{"compound": "Pt3Sb2", "space_group": "Ibam", "method": "r²SCAN", "unscreened free-carrier plasma energy ħω_p [eV]": 3.97, "lowest principal unscreened plasma frequency [eV]": 3.68, "lowest-energy plasmon [eV]": 16.48, "−ε_1/ε_2 at 633 nm": 0.22, "solar energy absorption of an opaque layer [%]": 41, "VLT (10 nm film) [%]": 24}
{"compound": "ScPd3Al2", "space_group": "P4/mmm, #123", "method": "r²SCAN", "unscreened free-carrier plasma energy ħω_p [eV]": 5.88, "lowest principal unscreened plasma frequency [eV]": 4.41, "lowest-energy plasmon [eV]": 15.23, "−ε_1/ε_2 at 633 nm": 0.98, "solar energy absorption of an opaque layer [%]": 36, "VLT (10 nm film) [%]": 50}
{"compound": "SrAu4ZnAl2", "space_group": "R-3m, #166", "method": "r²SCAN", "unscreened free-carrier plasma energy ħω_p [eV]": 5.82, "lowest principal unscreened plasma frequency [eV]": 3.27, "lowest-energy plasmon [eV]": 11.59, "−ε_1/ε_2 at 633 nm": 0.44, "solar energy absorption of an opaque layer [%]": 28, "VLT (10 nm film) [%]": 23}
{"compound": "SrAg3Ni4O12", "space_group": "Im-3", "method": "r²SCAN+U", "unscreened free-carrier plasma energy ħω_p [eV]": 2.45, "solar energy absorption of an opaque layer [%]": 61, "VLT (10 nm film) [%]": 47, "mean interband ε″ (800–2500 nm)": 15}
{"compound": "Y3Al2Sn4", "space_group": "C2/m, #12", "method": "r²SCAN", "unscreened free-carrier plasma energy ħω_p [eV]": 2.98, "lowest principal unscreened plasma frequency [eV]": 2.66, "lowest-energy plasmon [eV]": 13.84, "solar energy absorption of an opaque layer [%]": 45, "VLT (10 nm film) [%]": 18, "hyperbolic window width [eV]": 0.00}
{"compound": "La2Ru2Ge2C", "space_group": "C2/m, #12", "method": "r²SCAN", "unscreened free-carrier plasma energy ħω_p [eV]": 2.76, "lowest principal unscreened plasma frequency [eV]": 2.02, "lowest-energy plasmon [eV]": 14.55, "solar energy absorption of an opaque layer [%]": 52, "VLT (10 nm film) [%]": 29, "hyperbolic window width [eV]": 0.00}
{"compound": "Y2MgIr4Ga3", "space_group": "P-4m2, #115", "method": "r²SCAN", "unscreened free-carrier plasma energy ħω_p [eV]": 3.90, "lowest principal unscreened plasma frequency [eV]": 3.47, "lowest-energy plasmon [eV]": 15.08, "solar energy absorption of an opaque layer [%]": 43, "VLT (10 nm film) [%]": 21, "hyperbolic window width [eV]": 0.00}
{"compound": "Sr3Ag4Sn4", "space_group": "Immm, #71", "method": "r²SCAN", "unscreened free-carrier plasma energy ħω_p [eV]": 4.44, "lowest principal unscreened plasma frequency [eV]": 2.56, "lowest-energy plasmon [eV]": 11.46, "−ε_1/ε_2 at 633 nm": 0.42, "solar energy absorption of an opaque layer [%]": 40, "VLT (10 nm film) [%]": 42}
{"compound": "Mg3Ni4Ge4", "space_group": "Immm, #71", "method": "r²SCAN", "unscreened free-carrier plasma energy ħω_p [eV]": 4.62, "lowest principal unscreened plasma frequency [eV]": 4.13, "lowest-energy plasmon [eV]": 16.90, "−ε_1/ε_2 at 633 nm": 0.01, "solar energy absorption of an opaque layer [%]": 42, "VLT (10 nm film) [%]": 26}
{"compound": "Ti2Rh2Sn", "space_group": "P4/mbm, #127", "method": "r²SCAN", "unscreened free-carrier plasma energy ħω_p [eV]": 2.66, "lowest principal unscreened plasma frequency [eV]": 2.39, "lowest-energy plasmon [eV]": 13.47, "solar energy absorption of an opaque layer [%]": 40, "VLT (10 nm film) [%]": 15, "hyperbolic window width [eV]": 0.00}
{"compound": "Nb2PtZn", "space_group": "Pmmm, #47", "method": "r²SCAN", "unscreened free-carrier plasma energy ħω_p [eV]": 5.87, "lowest principal unscreened plasma frequency [eV]": 5.21, "lowest-energy plasmon [eV]": 14.67, "−ε_1/ε_2 at 633 nm": 0.04, "solar energy absorption of an opaque layer [%]": 37, "VLT (10 nm film) [%]": 21}
{"compound": "MgNi3Ga2", "space_group": "P6/mmm, #191", "method": "r²SCAN", "unscreened free-carrier plasma energy ħω_p [eV]": 5.28, "lowest principal unscreened plasma frequency [eV]": 3.20, "lowest-energy plasmon [eV]": 14.90, "−ε_1/ε_2 at 633 nm": 0.60, "solar energy absorption of an opaque layer [%]": 35, "VLT (10 nm film) [%]": 37}